Calculated properties

Crystal	Symmetry	System	Method	Remark	Result
In5P3As2	C2/m	Sn substituting for P (site 2 of 2), 1 in 9	r2SCAN-L	-	density of electronic states g(E) within roughly 0.4 eV on either side of the Fermi level 0.455 states/eV per atom
TiTaCo3Cu	R3m	Zr dopant on a Ti site, 1/4 substitution	optB88-vdW	doubtful: it includes the strain energy of another functional's geometry	substitutional energy -0.09 eV
Ti2SbTe2	R-3m	-	r2SCAN+D3(BJ)	-	density of electronic states g(E) within roughly 0.4 eV on either side of the Fermi level 0.741 states/eV per atom
InAl3PAs3	P3m1	(11-20) surface, 6.1 Å film	PBEsol	-	surface energy γ 0.71 J/m²
MgPdCuO4	Imma	neutral Pd vacancy, 28-atom cell	r2SCAN	-	total spin magnetic moment of the cell 8 Bohr magnetons; largest on-site spin moment 1.000 Bohr magnetons
Hf3ZrO8	I-42m	-	r2SCAN	-	a 5.067 angstrom; c-axis lattice parameter 10.42 angstrom; theoretical density 9.370 g/cm3; mean distance to the closest neighbouring atom 2.060 angstrom; mean interatomic distance between hafnium and its 4 nearest neighbouring atoms 2.060 angstrom
Sc3Cu4Si2(10-10) surface	P-62m	16.4 Å slab	WC	doubtful: it includes the strain energy of another functional's geometry	surface energy γ 2.10 J/m²
V2Mn4GeSi	P4/mmm	-	PBEsol	-	density of electronic states g(E) within roughly 0.4 eV on either side of the Fermi level 0.743 states/eV per atom; spin polarization near the Fermi level -37.86 %; largest on-site spin moment 0.574 Bohr magnetons